Simulation summary

We ran SevenNet-l3i5 (machine-learned potential) on Ba2HfTiRh2P4 (C222) and found that its average volume per atom is 21.8 Å3/atom. We ran MACE-MPA-0+D3(BJ) (machine-learned potential) on Ga₃InSbAs₃ (Pm) and found that its average volume per atom is 25.8 Å3/atom.